With r2SCAN ΔSCF, we obtain for Mg_Zr-Cl_O in monoclinic zirconia (charge -1, on the O site with 3 Zr at 2.05 to 2.16 Å, atom: Mg with 5 O at 1.95 to 2.24 Å and 1 Cl at 2.32 Å, part of the defect) (remark: such values missed their lab check, which had only other elements; the frozen core may make Mg's shifts 10 to 20% too large) a core-level Mg 2p binding-energy shift (relative to Mg on Zr's site at charge -2) of -0.09 eV, an initial-state part of the Mg 2p shift (relative to Mg on Zr's site at charge -2) of 0.07 eV and a final-state (screening) part of the Mg 2p shift (relative to Mg on Zr's site at charge -2) of -0.16 eV. Calculations on Si_N-Mg_Si in β-silicon nitride [No. 176] (charge +1, on the N site with 3 Si at 1.73 Å, atom: Mg with 4 N at 2.05 to 2.52 Å and 2 Si at 2.50 to 2.51 Å, part of the defect) with r2SCAN ΔSCF (remark: such values missed their lab check, which had only other elements; the frozen core may make Mg's shifts 10 to 20% too large) yield a core-level Mg 2p binding-energy shift (relative to Mg on Si's site at charge -2) of 3.77 eV, an initial-state part of the Mg 2p shift (relative to Mg on Si's site at charge -2) of 4.03 eV and a final-state (screening) part of the Mg 2p shift (relative to Mg on Si's site at charge -2) of -0.26 eV.